Computed values

According to r²SCAN+rVV10, Pt2Te (Cmcm) has a ΔH_f of -0.16 eV atom⁻¹. At the r²SCAN level, Ba2Zn2F9 (Pnma) shows a ΔH_f of -3.17 eV atom⁻¹. At the r²SCAN+rVV10 level, CBTSe (Ama2) shows a ΔH_f of -0.87 eV atom⁻¹. At the r²SCAN+U level, a random solid solution of Ta2V0.75Ni0.25O6 (P42/mnm) shows a ΔH_f of -2.97 eV atom⁻¹. At the r²SCAN level, a random solid solution of Y5Si0.75Sn2.25 (P63/mcm) shows a ΔH_f of -0.83 eV atom⁻¹. At the r²SCAN+rVV10 level, TlAg2IrBr8 (P2/m) shows a ΔH_f of -0.47 eV atom⁻¹. At the r²SCAN+rVV10 level, CdSe6Br2 (C2/m) shows a ΔH_f of -0.31 eV atom⁻¹. At the r²SCAN level, a random solid solution of In0.65Y0.35TaO4 (P2/c) shows a ΔH_f of -2.94 eV atom⁻¹.